Ti2NbZn (space group I4/mmm, tetragonal), neutral Ti on the Zn site (TiZn), 36-atom cell | PBEsol+DMFT | largest lasting moment of a d shell in the paramagnet: 0.299 μB | largest instantaneous moment of a d shell: 1.772 μB
BaRh2F12 (space group P-1, triclinic) | PBEsol+DMFT | largest lasting moment of a d shell in the paramagnet: 1.669 μB | largest instantaneous moment of a d shell: 2.032 μB